First-principles data

| formula | symmetry | method | theoretical density [g/cm^3] | cohesion energy [eV atom⁻¹] | Fermi-level density of states [per eV per atom] |
|---|---|---|---|---|---|
| CuBa | P6_3/mmc | r2SCAN | 4.65 | 3.01 | 0.53 |